Calculations on CB electrons in BiFS2Sr (P4/nmm, No. 129) with HSE06 + spin-orbit coupling yield a maximum power factor per unit relaxation time (PF/τ) at room temperature of 15 ×10¹⁰ W/(m K² s), a maximum power factor per unit relaxation time (PF/τ) at 600 K of 28 ×10¹⁰ W/(m K² s) and a maximum power factor per unit relaxation time (PF/τ) at 900 K of 41 ×10¹⁰ W/(m K² s). Calculations on InSbSe4 (P2/m, No. 10) (300 K) with r²SCAN+rVV10 yield a phonon frequency at which cumulative κ_lat reaches 50% of the total of 45 cm^-1 and a phonon frequency at which cumulative κ_lat reaches 90% of the total of 99 cm^-1. With HSE06 + spin-orbit coupling, we obtain for p-type carriers in Al3O6Y (C2/c, No. 15) a thermoelectric power at room temperature and a carrier density of 1e+18 cm⁻³ of 663 μV/K, a thermoelectric power at room temperature and a carrier density of 1e+19 cm⁻³ of 465 μV/K, a thermoelectric power at room temperature and a carrier density of 1e+20 cm⁻³ of 269 μV/K and a thermoelectric power at room temperature and a carrier density of 1e+21 cm⁻³ of 93 μV/K. With r²SCAN+U, we obtain for Mo3O8Zn2 (P63mc, No. 186) (300 K) a phononic part of the thermal conductivity of 10 W m-1 K-1, a κ_lat without phonon-isotope scattering of 10 W m-1 K-1, a lattice thermal conductivity κ_L for 100 nm grains of 5.5 W m-1 K-1, a lattice thermal diffusivity α_L of 3.6 mm²/s, a heat capacity at constant volume (C_v) of 2.79 MJ/(m³ K) and a C_v-weighted anharmonic phonon linewidth as % of frequency of 1.3.